Computed values

| compound | space group | theory | remark | E_f [eV/atom] |
|---|---|---|---|---|
| InGa2AlSe6 | Cm | DFT-PBE | - | -0.5 |
| ZrTiSi2 | P21/m | PET-OMat-S (machine-learned potential) | - | -0.8 |
| In4Al3GaO12 | R3 | DFT-PBEsol | doubtful: it includes the strain energy of another functional's geometry | -2.2 |
| ScAuGe | P4222 | PET-OMat-S (machine-learned potential) | - | -0.3 |